V2(OH)2BrCl [P3m1] by HSE06 -> calculated direct gap E$_g$^dir 3.96 eV
K3YSc2S6 [C2/m] by HSE06 -> calculated direct gap E$_g$^dir 3.49 eV, calculated band gap including spin-orbit coupling 2.95 eV
CsAcPdO3 [C2/m] by HSE06 -> calculated direct gap E$_g$^dir 2.43 eV, calculated band gap including spin-orbit coupling 1.89 eV, calculated direct band gap with SOC 2.42 eV
Hg$_2$VO$_3$(AsO$_4$) [Cm, #8] by HSE06 -> calculated direct gap E$_g$^dir 3.71 eV, calculated band gap including spin-orbit coupling 2.95 eV, calculated direct band gap with SOC 3.64 eV
Rb2Ac2HfS6 [C2/m] by HSE06 -> calculated direct gap E$_g$^dir 3.42 eV, calculated band gap including spin-orbit coupling 3.36 eV, calculated direct band gap with SOC 3.41 eV
LiUN$_2$ [I4$_1$/amd, #141] by HSE06 -> calculated direct gap E$_g$^dir 2.57 eV
Tl$_3$Bi$_2$PuS$_6$ [C2/m, #12] by HSE06 -> calculated direct gap E$_g$^dir 1.70 eV
Rb$_2$NaSnOF$_5$ [I4mm, #107] by HSE06 -> calculated direct gap E$_g$^dir 4.62 eV, calculated band gap including spin-orbit coupling 4.62 eV, calculated direct band gap with SOC 4.62 eV
Ba3F10Th [Cmcm] by HSE06 -> calculated direct gap E$_g$^dir 8.79 eV, calculated band gap including spin-orbit coupling 8.60 eV, calculated direct band gap with SOC 8.60 eV
CsBi2CuS4 [Cmc21] by HSE06 -> calculated direct gap E$_g$^dir 1.27 eV, calculated band gap including spin-orbit coupling 0.63 eV, calculated direct band gap with SOC 0.65 eV
CsNpF$_8$ [P4/nmm, #129] by HSE06 -> calculated direct gap E$_g$^dir 3.44 eV, calculated band gap including spin-orbit coupling 2.66 eV, calculated direct band gap with SOC 2.70 eV
YMgGaS$_4$ [Imma, #74] by HSE06 -> calculated direct gap E$_g$^dir 1.39 eV, calculated band gap including spin-orbit coupling 1.37 eV
C$_{10}$H$_{13}$Br$_2$N [Fdd2, #43] by HSE06 -> calculated direct gap E$_g$^dir 4.12 eV, calculated band gap including spin-orbit coupling 4.10 eV
ordered PbZr$_{0.6}$Ti$_{0.4}$O$_3$ [R3m, #160] by HSE06 -> calculated direct gap E$_g$^dir 3.88 eV, calculated band gap including spin-orbit coupling 3.67 eV, calculated direct band gap with SOC 3.67 eV
CePd3Rb2S6 [Fmmm] by HSE06 -> calculated direct gap E$_g$^dir 1.78 eV, calculated band gap including spin-orbit coupling 1.67 eV
Cs$_3$OsF$_7$ [P4/mbm, #127] by HSE06 -> calculated direct gap E$_g$^dir 2.25 eV
FeTcF6 [P-1] by HSE06 -> calculated direct gap E$_g$^dir 3.13 eV
Fe$_3$O$_2$F$_4$ [C2, #5] by HSE06 -> calculated direct gap E$_g$^dir 1.34 eV
SrLa2P2N6 [P-1] by HSE06 -> calculated direct gap E$_g$^dir 2.86 eV, calculated band gap including spin-orbit coupling 2.86 eV
La2NiScO6 [P21/c] by HSE06 -> calculated direct gap E$_g$^dir 2.59 eV
RaHfTeO$_6$ [P$\bar{3}$1c, #163] by HSE06 -> calculated direct gap E$_g$^dir 4.44 eV, calculated band gap including spin-orbit coupling 4.37 eV, calculated direct band gap with SOC 4.37 eV
Rb$_5$AgP$_2$ [P6$_3$/mmc, #194] by HSE06 -> calculated direct gap E$_g$^dir 1.09 eV, calculated band gap including spin-orbit coupling 0.87 eV
Rb$_2$PtNp$_3$O$_{12}$ [R$\bar{3}$m, #166] by r2SCAN -> calculated direct gap E$_g$^dir 1.37 eV, calculated band gap including spin-orbit coupling 1.20 eV
ordered Sr$_{0.5}$Ca$_{0.5}$PbCl$_4$ [P2/m, #10] by HSE06 -> calculated direct gap E$_g$^dir 4.50 eV, calculated band gap including spin-orbit coupling 3.90 eV, calculated direct band gap with SOC 3.90 eV